Computed values

LDA run on monoclinic HfO2(010) surface, slab thickness = 5.2 Å finished: electron affinity = 1.7 eV; vs experiment: HfO2 (phase not stated): electron affinity 2.5 eV
HSE06@PBE run on ordered Ge0.25Si0.75O2 (Immm) finished: calculated band gap = 5.9 eV
r²SCAN+D4 run on aluminum phosphide (AlP), film with its surfaces parallel to the (110) planes, thickness ~8 Å, Sb replacing the outermost P atoms finished: ionization potential (IP) = 4.6 eV
vdW-DF-cx run on Mg2Cu2SnSb (Pmn21), (100) surface, 4.3 Å film finished: density of electronic states g(E) within roughly 0.2 eV on either side of the Fermi level = 0.360 states/eV per atom
PBEsol run on lithium niobium oxide (LiNbO3) (C2/c), (001) facet, slab thickness = 9.8 Å finished: γ_surf = 2.3 J/m2
LDA run on MoVSeTe3 (P3m1) finished: density of electronic states g(E) within roughly 0.4 eV on either side of the Fermi level = 0.357 states/eV per atom, near-E_F spin polarization = -19.26 %, maximum local spin moment = 1.025 μ_B
SevenNet-l3i5 (machine-learned potential) run on LaSi (Cmcm), (100) surface, 4.6 Å film finished: γ_surf = 0.9 J/m2
PBEsol run on Mg3CdSSeTe2 (Pmm2) finished: isotropic shear modulus μ (Hill approximation) = 13.75 GPa, isotropic Young's modulus in the Voigt–Reuss–Hill (VRH) scheme = 37.39 GPa, highest zone-center phonon frequency of the computed cell = 325.6 1/cm, excess enthalpy over a mechanical mixture of Pmm2 Cd4SSeTe2 and Pmm2 Mg4SSeTe2 = 6.114 meV/atom
PBE run on GaAlNP(11-20) surface (P3m1), slab thickness = 5.3 Å finished: electron affinity = 4.3 eV
r²SCAN+D3(BJ) run on body-centered cubic K finished: calculated band gap = 0.0 eV; vs experiment: band gap 0 eV (bcc, a metal, no gap)
PBE+D3(BJ) run on 3R-MoSe2 (R3m), two-dimensional (2D) nanosheet, thickness of 3 layers (remark: doubtful) finished: ionization potential (IP) = 4.8 eV
PBE run on chalcopyrite BeGeAs2 finished: a-axis length = 5.447 angstrom, c-axis lattice parameter = 10.96 angstrom, crystallographic density D_x = 4.728 g/cm^3, ⟨d_NN⟩ = 2.317 angstrom, mean separation ⟨d⟩ between germanium and its 4 closest neighbors = 2.469 angstrom
PBEsol run on magnesium chloride (MgCl2) (P4_2/mnm), S(Cl) defect, biaxial ε_∥ = -1% on (001), doping level 1/16 (remark: doubtful: it includes the strain energy of another functional's geometry) finished: ΔE_sub = 2.8 eV
MACE-MPA-0 (machine-learned potential) run on scandium aluminum nitride (Sc3AlN) (Pm-3m), neutral Al(N) defect, 40-atom simulation cell, with respect to the elemental phases finished: defect formation enthalpy ΔH_f = 9.3 eV
RPBE run on ordered Sn0.5Ge0.5N(010) surface (Ima2), slab thickness = 11.7 Å finished: ionization potential (IP) = 4.2 eV
PBEsol run on SnGeSi2O8 (Pm) finished: calculated largest gap near E_F = 2.280 eV, calculated gap between the highest occupied and lowest unoccupied levels = 2.280 eV
LDA run on SnPbGe2Si2 (Cm) finished: density of electronic states g(E) within roughly 0.4 eV on either side of the Fermi level = 0.093 states/eV per atom, excess enthalpy over a mechanical mixture of Cm SnGeSi and Cm PbGeSi = 7.574 meV/atom
PET-OMAD-S (machine-learned potential) run on SnSiGe (Cm) finished: V/N = 25 Å^3/atom
r²SCAN run on Rb2CdCl4 (I4/mmm) (remark: doubtful: it includes the strain energy of another functional's geometry) finished: E_form = -1.9 eV atom⁻¹
PBEsol run on ordered GaSe0.5S0.5(100) surface (Pmn2_1), slab thickness = 9.3 Å finished: ionization potential (IP) = 5.3 eV
PBE+D4 run on indium sulfide (InS), two-dimensional (2D) nanosheet finished: ionization potential (IP) = 6.6 eV
MACE-MPA-0+D3(BJ) (machine-learned potential) run on ordered Hg0.5Zn0.5O (C2) finished: V/N = 15 Å^3/atom
MACE-MPA-0 (machine-learned potential) run on HfSiO(100) surface (P4/nmm), slab thickness = 8.2 Å finished: γ_surf = 1.2 J/m2
WC run on Ge11Si3 (P1), In(Ge) defect (site 6 of 11), substitution level 1/22 (remark: doubtful: it includes the strain energy of another functional's geometry) finished: ΔE_sub = 0.6 eV
r²SCAN run on Li8SeS3O16 (P1) finished: conduction-band effective mass = 1.49 m_0
LDA run on sodium zinc cadmium sulfide (Na4ZnCdS4) (I222), (001) facet, slab thickness = 10.9 Å finished: ionization potential (IP) = 5.0 eV
r²SCAN run on α-SnO (P4/nmm), two-dimensional (2D) nanosheet, 1L finished: ionization potential (IP) = 5.7 eV; vs experiment: SnO (P4/nmm): ionisation energy 4.65 eV (film, p-type, measured in air, photoelectron spectroscopy in air)
rSCAN run on Ti2TaNbAl12 (Pmmm) finished: density of electronic states g(E) within roughly 0.4 eV on either side of the Fermi level = 0.291 states/eV per atom
MACE-MPA-0 (machine-learned potential) run on CoAgAl (P3m1) finished: C44 = 34.52 GPa, Poisson's ratio from the Hill-averaged bulk and shear moduli = 0.348, v_L (polycrystal) = 4.632 km s⁻¹, isotropic aggregate V_S = 2.238 km s⁻¹, Debye characteristic temperature from elastic data = 308.2 K
LDA run on Ni3Sn2Bi2 intermetallic (C2/m), (001) facet, slab thickness = 5.2 Å finished: γ_surf = 0.8 J/m2
PBEsol run on beta-Nb2N (P-31m), (10-10) surface, 9.1 Å film finished: γ_surf = 3.0 J/m2
PBE run on InGaNAs, film with its surfaces parallel to the (11-20) planes, ~7 Å thick, indexed on the ordered crystal's axes finished: electron affinity = 4.4 eV